Calculated properties

loss of O⁻ from NbO2 on gas-phase electron attachment to leave neutral NbO; ωB97M-V//ωB97X-D3(BJ) (remark: not checked against measurements; unsure, as CCSD(T) disagrees); thermodynamic energy threshold E_thr at 0 K: 4.90 eV
gas-phase reaction e + (CuI)2 → e + CuI⁺ + CuI⁻; r2SCAN-D4//ωB97X-D3(BJ) (remark: not checked against measurements); thermodynamic energy threshold E_thr at 0 K: 9.75 eV
reaction CF3CN(g) + e⁻ → CF3⁻(g) + CN(g), parent molecule: trifluoroacetonitrile; CCSD(T)//ωB97X-D3(BJ) (remark: not checked against measurements); thermodynamic energy threshold E_thr at 0 K: 3.05 eV
gas-phase dissociative electron attachment e⁻ + InMe(OMe)2 → InMe(OMe) + OCH3⁻; B2GP-PLYP-D3(BJ)//ωB97X-D3(BJ) (remark: not checked against measurements); thermodynamic energy threshold E_thr at 0 K: 1.58 eV
gas-phase reaction e + SbO(OH) → Sb(OH) + O⁺ + 2e; ωB97M-V//ωB97X-D3(BJ) (remark: not checked against measurements); thermodynamic energy threshold E_thr at 0 K: 18.49 eV
gas-phase ion-pair formation e⁻ + RuCpMe(CO) → RuCp(CO)⁺ + CH3⁻ + e⁻; B2GP-PLYP-D3(BJ)//ωB97X-D3(BJ) (remark: not checked against measurements); thermodynamic energy threshold E_thr at 0 K: 9.01 eV
gas-phase dissociative electron attachment e⁻ + GaEtCl2 → GaCl2 + C2H5⁻; CCSD(T)//ωB97X-D3(BJ) (remark: not checked against measurements); thermodynamic energy threshold E_thr at 0 K: 3.33 eV
gas-phase reaction e + AsHBr → AsBr + H⁺ + 2e; r2SCAN-D4//ωB97X-D3(BJ) (remark: not checked against measurements); thermodynamic energy threshold E_thr at 0 K: 16.34 eV
gas-phase dissociative electron attachment e⁻ + SnCp(OH) → SnCp⁻ (rearranged) + OH; ωB97M-V//ωB97X-D3(BJ) (remark: not checked against measurements); thermodynamic energy threshold E_thr at 0 K: 3.23 eV
gas-phase dissociative electron attachment e⁻ + AuMe(N2) → Au(N2)⁻ + CH3; r2SCAN-D4//ωB97X-D3(BJ) (remark: not checked against measurements); thermodynamic energy threshold E_thr at 0 K: 1.12 eV
the gas-phase dissociative ionization e⁻ + GeCl → Ge⁺ + Cl + 2 e⁻; B2GP-PLYP-D3(BJ)//ωB97X-D3(BJ) (remark: not checked against measurements); thermodynamic energy threshold E_thr at 0 K: 11.75 eV
the gas-phase dissociative ionization e⁻ + GaMe2(NEtMe) → GaMe2 + NEtMe⁺ (rearranged) + 2 e⁻; ωB97M-V//ωB97X-D3(BJ) (remark: not checked against measurements); thermodynamic energy threshold E_thr at 0 K: 8.56 eV
gas-phase dissociative electron attachment e⁻ + GaMe3(OMe2) → GaMe2(OMe2) + CH3⁻; ωB97M-V//ωB97X-D3(BJ) (remark: not checked against measurements); thermodynamic energy threshold E_thr at 0 K: 3.30 eV
gas-phase dissociative electron attachment e⁻ + SnMe3(OH) → SnMe3 + OH⁻; r2SCAN-D4//ωB97X-D3(BJ) (remark: not checked against measurements); thermodynamic energy threshold E_thr at 0 K: 2.32 eV
the gas-phase dissociative electron attachment e⁻ + C2H5Cl → CH3CHCl⁻ + H, parent molecule: chloroethane; PBE0-D3(BJ)//ωB97X-D3(BJ) (remark: not checked against measurements); thermodynamic energy threshold E_thr at 0 K: 3.61 eV
gas-phase EI fragmentation HNC + e⁻ → [NH]⁺ + C + 2e⁻, parent molecule: hydrogen isocyanide; B2GP-PLYP-D3(BJ)//ωB97X-D3(BJ) (remark: this method's mean absolute error is over its lab check's limit; a ground state's spin is unsure); thermodynamic energy threshold E_thr at 0 K: 22.48 eV
electron-impact ion-pair formation from gas-phase HfCl(NH2) yielding HfCl⁺ and NH2⁻; B2GP-PLYP-D3(BJ)//ωB97X-D3(BJ) (remark: not checked against measurements; the spin-orbit correction may lower a closed shell slightly too much); thermodynamic energy threshold E_thr at 0 K: 10.92 eV
gas-phase dissociative ionization e⁻ + n-C5H12 → CH3CHCH2CH2CH3⁺ + H + 2 e⁻, parent molecule: pentane; CCSD(T)//ωB97X-D3(BJ); thermodynamic energy threshold E_thr at 0 K: 11.27 eV
electron-attachment-induced fragmentation of vapor-phase FeOF into FeO⁻ and neutral F; CCSD(T)//ωB97X-D3(BJ) (remark: not checked against measurements; some of this molecule's thresholds have a large triples correction; a ground state's spin is unsure); thermodynamic energy threshold E_thr at 0 K: 3.75 eV
the gas-phase dissociative electron attachment e⁻ + ZnMe2(NHMe2) → ZnMe(NHMe2)⁻ (as loosely held pieces) + CH3; ωB97M-V//ωB97X-D3(BJ) (remark: not checked against measurements); thermodynamic energy threshold E_thr at 0 K: 2.50 eV
gas-phase dissociative electron attachment e⁻ + iPr-amd → (CH3)2CHNC(CH3)NC(CH3)2⁻ + H, parent molecule: the neutral radical of the N,N'-diisopropylacetamidinato ligand; PBE0-D3(BJ)//ωB97X-D3(BJ) (remark: not checked against measurements); thermodynamic energy threshold E_thr at 0 K: 1.56 eV
gas-phase dissociative electron attachment e⁻ + Zn(CH2SiMe3)Cl → Zn(CH2SiMe3) + Cl⁻; PBE0-D3(BJ)//ωB97X-D3(BJ) (remark: not checked against measurements); thermodynamic energy threshold E_thr at 0 K: 1.09 eV
loss of H⁻ from CHFClBr on gas-phase electron attachment to leave neutral CFClBr; CCSD(T)//ωB97X-D3(BJ) (remark: not checked against measurements); thermodynamic energy threshold E_thr at 0 K: 3.41 eV
gas-phase dissociative electron attachment e⁻ + ZnCl2(PMe3) → ZnCl(PMe3) + Cl⁻; ωB97M-V//ωB97X-D3(BJ) (remark: not checked against measurements); thermodynamic energy threshold E_thr at 0 K: 1.10 eV